At the PBEsol level, CoV4Te4 (I4/m) (remark: the magnetic order is undecided) shows a net magnetic moment of 0.07 μB/atom.
According to PBE, NaCl-type neptunium antimonide has a density of 9.74 g/cm³, a cohesive energy of 4.17 eV/atom and a states at Fermi level of 3.26 per eV per atom.
According to r2SCAN, Ti2WN3 (P-62m) has a bulk modulus of 318 GPa.
At the HSE06 level, tetragonal barium cyanamide shows a volume of 16.4 Å³/atom.
At the r²SCAN+U level, Ca2Fe2O5 (dicalcium ferrite) (P4mm) shows a net magnetic moment of 0.00 μB/atom.
At the HSE06 level, K3LaP6 (R-3c) shows a calculated least direct gap of 0.87 eV.
At the r²SCANh level, K2ZnGeO4 (I-4) shows a volume of 15.1 Å³/atom.
At the r2SCAN level, Sc2FeRh4AlB2 (P4/mbm) shows a net magnetic moment of 0.00 μB/atom.
At the PBE level, Fe5Ga3O12 (P1) shows a formation energy of -1.40 eV/atom.
According to r2SCAN, Cd(OH)2 (cadmium hydroxide) (Pmn21) has a density of 4.95 g/cm³, an energy above competing phases of 23 meV/atom and a cohesive energy of 3.42 eV/atom. In the lab, Cd(OH)2 (P-3m1) shows a density of 4.79 g/cm³ (given as specific gravity).
According to PBE, KMgP (P4/nmm) has a formation energy of -0.67 eV/atom.
At the PBE+U level, FeCrO4 (I41md) shows a net magnetic moment of 0.33 μB/atom.